Calculated properties

aqueous-phase hydrolysis of the Ga-N linkage by H3O⁺ in the Ga(OH)2(H2O)-NH2 cluster representing GaN, 3 further explicit waters, etchant at 1 mol/L, hydrolysis by PBE0-D3(BJ)/SMD//B3LYP-D4 (remark: this method missed its lab check; the change with temperature is unreliable; the metal has fewer neighbors than in many solids, so may react far more easily than its film; the metal may hold too few waters; ωB97M-V's barriers on metals are below measured ones) → log10(k_Eyring/s⁻¹) per bond at 80 °C with 1 mol/L etchant 5.5, log10(k_Eyring/s⁻¹) per bond at 160 °C with 1 mol/L etchant 5.0